Within PBEsol, the Pb_Ga defect in hexagonal U-Rh-Ga compound URhGa in P-62m (11.1% Pb doping) is found to have a DOS within ~0.4 eV of EF of 1.713 states/eV per atom, a spin polarization P close to the Fermi level of 56.22 %, a net μ_spin per cell of 15.44 μB and a maximum site-projected spin moment of 1.625 μB. Within mBEEF, tetragonal cobalt selenide Co5Se8 in I-4m2 is found to have a DOS within ~0.4 eV of EF of 0.481 states/eV per atom. The neutral C_i defect in tetragonal Rh-Pd-In compound RhPdIn2 in P4/mmm (supercell of 32 atoms) was studied in MS-PBEl, where its DOS within ~0.4 eV of EF equals 0.393 states/eV per atom. Within HSE06+D3(BJ), monoclinic Mo3Nb2S7Se3 in Cm is found to have a DOS within ~0.4 eV of EF of 0.164 states/eV per atom. triclinic W-Mo compound W2Mo13 in P-1 was studied in PBEsol, where its DOS within ~0.4 eV of EF equals 0.619 states/eV per atom, its G_VRH equals 130.8 GPa, its Young's modulus E in the Hill approximation equals 340.5 GPa, its Hill-averaged Poisson ratio equals 0.302, its polycrystalline longitudinal sound velocity equals 6.293 km s⁻¹ and its vt (polycrystal) equals 3.353 km s⁻¹. Within HSE06, Mo substituting for Cr in La2CrAl3 in P63/mmc (1 in 6) is found to have a DOS within ~0.4 eV of EF of 0.478 states/eV per atom, a spin polarization P close to the Fermi level of -1.85 %, a net μ_spin per cell of 16.71 μB and a maximum site-projected spin moment of 3.940 μB. The Ti_Ta defect (next to 8 Mo and 6 Ta) in tetragonal Ta-Mo compound Ta3Mo5 in I4mm (1 out of 12) was studied in r²SCAN+SOC, where its DOS within ~0.4 eV of EF equals 0.554 states/eV per atom. Within vdW-DF3-opt1, the neutral V_Ir defect (14-fold site) in tetragonal magnesium iridium aluminum boride Mg2Ir5AlB2 in P4/mbm (supercell of 40 atoms) is found to have a DOS within ~0.4 eV of EF of 0.278 states/eV per atom. trigonal Hf-Zr-Zn-Bi compound Hf3Zr3ZnBi2 in P31m was studied in OFR2, where its DOS within ~0.4 eV of EF equals 0.618 states/eV per atom. rhombohedral titanium tungsten tantalum carbide Ti2WTa2C5 in R-3m was studied in r²SCAN+SOC, where its DOS within ~0.4 eV of EF equals 0.311 states/eV per atom. Within HSE06, Ca2Zn3Al in P63/mmc is found to have a DOS within ~0.4 eV of EF of 0.331 states/eV per atom. Within HISS, trigonal cobalt aluminum silicide Co2AlSi2 in P-3m1 is found to have a DOS within ~0.4 eV of EF of 0.213 states/eV per atom.